Relaxed structures from a DFT study of these cases:
- H2 adsorbed on amorphous Ta2O5 with 4.7 OH per nm², carrying the product of O-H* + MoOCl4 → O-MoOCl3* + HCl
- the reaction MoOCl3* + H2 → MoHOCl2* + HCl on amorphous Ta2O5 with 4.7 OH per nm², carrying the product of O-H* + MoOCl4 → O-MoOCl3* + HCl
- the reaction MoOCl3* + H2 → MoHCl3(OH)* on amorphous Ta2O5 with 4.7 OH per nm², carrying the product of O-H* + MoOCl4 → O-MoOCl3* + HCl

They can include metastable forms and reference structures, such as a clean host or a free molecule. Learned potentials proposed many of the starting structures, and made any amorphous part.

A slab (Cl3H13MoO67Ta24), relaxed in r2SCAN+rVV10 with the first 49 atoms held:
108
Lattice="11.1278 0 0 -0.443 11.4116 0 0 0 27.5" pbc="T T F"
H 3.724 9.519 6
H 2.882 7.387 6.176
O 2.842 9.295 6.318
O 2.924 6.495 6.567
H 0.595 9.244 6.573
H 1.854 0.684 7.546
O 0.745 9.534 7.479
H 6.773 5.905 7.679
O 9.882 7.999 7.74
O 7.698 6.181 7.752
O 4.599 10.292 7.785
O 2.536 0.328 8.125
O 4.84 5.154 8.054
Ta 2.679 9.712 8.248
Ta 3.183 6.081 8.387
O 7.596 0.341 8.471
O 9.711 10.951 8.577
H 5.228 4.592 8.747
O 1.61 5.16 8.701
O 10.525 2.332 8.774
O 10.202 5.142 8.752
Ta 9.133 6.652 8.841
O 3.209 7.957 8.753
Ta 5.841 0.005 9.033
O 1.934 2.64 8.963
Ta 10.502 9.309 9.037
O 4.866 1.625 9.154
Ta 9.224 1.087 9.33
Ta 0.372 3.85 9.551
O 7.918 2.576 9.663
O 1.227 9.526 9.707
Ta 3.028 1.444 9.814
O 8.508 8.423 9.819
O 3.427 10.754 9.916
O -0.254 7.551 10.129
O 3.652 5.792 10.381
O 8.093 5.994 10.474
O 5.946 4.169 10.618
O 5.814 10.594 10.649
Ta 7.89 4.029 10.814
O 9.86 3.814 10.904
O 9.649 0.663 11.041
O 5.704 8.032 10.97
O 10.435 9.963 11.014
O 1.763 1.004 11.234
O 3.557 2.826 11.165
O 1.224 3.877 11.188
Ta 7.494 7.897 11.373
O 2.809 8.551 11.393
Ta 4.329 4.612 11.554
Ta 0.798 8.467 11.552
Ta 4.369 9.508 11.574
Ta 0.205 0.018 12.23
O -0.05 2.038 12.534
O 1.358 6.814 12.487
O 7.712 9.379 12.485
O 8.006 3.547 12.597
O 3.795 11.108 12.562
Ta 1.956 2.701 12.712
O 1.025 10.025 12.685
O 10.307 8.069 12.766
O 5.384 5.534 12.853
Ta 10.042 3.599 12.991
O 2.939 4.585 12.988
O 10.026 5.436 12.958
O 7.736 6.809 12.981
O 4.783 8.844 13.322
O 3.562 2.203 13.625
O 9.698 11.094 13.695
O 1.572 0.872 13.791
O 0.801 3.898 13.851
Ta 1.736 5.849 14.018
Ta 3.411 0.296 14.1
Ta 9.654 6.983 14.114
Ta 8.181 10.159 14.201
O 6.719 11.317 14.194
Ta 6.529 5.896 14.306
O 9.424 3.136 14.75
O 2.989 6.982 14.758
O 0.15 6.559 14.964
O 8.674 8.451 14.951
O 2.844 9.936 14.95
O 8.353 5.63 15.113
Ta 4.172 8.586 15.108
O 6.288 4.234 15.215
O 5.665 7.133 15.281
O 4.692 0.745 15.47
Ta 7.987 3.657 15.862
O 2.176 4.687 15.873
O 5.409 9.73 15.899
Ta 6.422 0.211 16.049
H 1.585 3.944 16.038
O 7.309 1.944 16.135
O 7.96 10.68 16.186
H 2.392 5.099 16.742
H 8.137 10.032 16.877
O 3.807 8.065 17.183
O 8.56 4.111 17.579
H 5.836 7.189 17.578
O 6.275 0.075 17.92
H 8.057 4.571 18.265
Mo 4.49 7.189 18.521
H 5.898 10.704 18.486
Cl 2.594 5.766 18.673
Cl 5.687 5.174 18.772
Cl 6.464 8.578 19.046
O 4.007 8.023 20.119
H 4.67 8.631 20.486
